Simulation summary

Formula, Symmetry, Case, Method, Defect formation energy [eV]
In2GaAlO6, P-6m2, "neutral antisite Ga on the In sublattice (GaIn), 30-atom cell, chemical potentials of the pure elements", DFT-PBE, -0.36